Formula; Space group; Case; expt.; Method; Remark; E_f [eV per atom]
HfZr2CN2; Immm; -; -; vdW-DF-cx; doubtful: it includes the strain energy of another functional's geometry; -1.9
TaW3S8; Cm; -; -; PET-MAD-S 1.6 (machine-learned potential); doubtful: it includes the strain energy of another functional's geometry; -1.0
Zn4TeSSe2; Pm; -; -; MACE-MPA-0 (machine-learned potential); -; -0.7
Sr6SnGeO2; P4/mmm; -; -; PBEsol; -; -1.5
TiNbO4; Imm2; -; -; LDA; doubtful: it includes the strain energy of another functional's geometry; -3.0
SnGeSe3S; P1; -; -; PBE+D3(BJ); doubtful: it includes the strain energy of another functional's geometry; -0.3
In6Te5S; Cm; -; -; r2SCAN; doubtful: it includes the strain energy of another functional's geometry; -0.4
Cd2P3I; C2/c; -; -; PBE; -; -0.3
SnGeSb4Te8; C2/m; -; -; PET-OMAD-S (machine-learned potential); doubtful: it includes the strain energy of another functional's geometry; -0.1
TaNbCN; I-4m2; -; -; rev-vdW-DF2; doubtful: it includes the strain energy of another functional's geometry; -1.0
WReS4; Cm; -; -; optB88-vdW; -; -0.8
Ag2In3; P-3m1; -; -; vdW-DF-cx; doubtful: it includes the strain energy of another functional's geometry; 0.1
ordered SnS0.25Se1.75; Pm; -; -; PBE+D3(BJ); -; -0.4
rock-salt CsCl; Fm-3m; -; CsCl (Pm-3m): formation enthalpy -443.04 kJ/mol (298 K); PET-OMAD-S (machine-learned potential); -; -2.0
ordered Ta0.5Nb0.5P; Imm2; -; -; PBEsol; doubtful: it includes the strain energy of another functional's geometry; -1.1
YScAl2N4; Pmmm; -; -; PET-OMAD-S (machine-learned potential); -; -1.4
FeCl3 (iron(III) chloride); P312; -; FeCl3 (molysite, R-3): formation enthalpy -95.8 kcal/mol, or -1.04 eV/atom; PBEsol; doubtful: it includes the strain energy of another functional's geometry; -0.8
HfZr4Ta2N7; C2/m; -; -; PBE; -; -1.5
Ta2NbCN2; Amm2; -; -; r2SCAN; -; -1.1
GaAl5Sb6; Pmm2; -; -; PBE; -; -0.2
ordered Si0.5Ge0.5; R-3m; -; -; SevenNet-0 (machine-learned potential); -; 0.0
IrPtO4; P-421m; -; -; MACE-MPA-0 (machine-learned potential); -; -0.8
Sn2ReWS8; -; sheet; -; PBEsol; -; -0.3
Sb4Se3Te3; C2/m; -; -; MACE-MPA-0 (machine-learned potential); -; -0.2
CdHg2Zn3Se6; Cm; -; -; MACE-MPA-0 (machine-learned potential); -; -0.5
ordered Hf0.5Zr0.5As; P-6m2; -; -; r2SCAN; -; -1.3
CaMgF4; Cmmm; -; -; LAK; doubtful: it includes the strain energy of another functional's geometry; -4.1
HfSn3S4Se4; Pm; two-dimensional structure, 1 layer; -; PET-OMat-S+D3(BJ) (machine-learned potential); -; -0.6
scheelite-type lead(II) tungstate; I41/a; -; formation enthalpy -1121 kJ/mol, or -1.936 eV/atom (tetragonal); PBE; doubtful: it includes the strain energy of another functional's geometry; -1.9
WC-type niobium mononitride; -; -; NbN (phase not stated): formation enthalpy -235.1 kJ/mol (298 K); optB88-vdW; doubtful: it includes the strain energy of another functional's geometry; -1.4
PtMo3Te8; Pmm2; -; -; vdW-DF; doubtful: it includes the strain energy of another functional's geometry; 0.0
W2MoS3Se3; Cm; two-dimensional structure, 1 layer; -; LDA; -; -0.8